Calculated properties

Task: estimate the LAK on r²SCAN geometries result for an O atom (bonded to 3 In and 1 Ga; 3.01 Å from the defect) at an O vacancy (charge +2; the missing O was bonded to 1 Ga and 2 Zn; nearest metals Ga at 2.0 Å, Zn at 2.1 Å, Zn at 2.7 Å, Ga at 3.1 Å and Ga at 3.1 Å) in amorphous InGaZnO4 (cooled at 3 K/ps) (remark: such values missed their lab check; a learned potential made the glass; the structure isn't a minimum in HSE06; includes a lasting rearrangement of the glass).
Answer: C_Q(¹⁷O) -2.11 MHz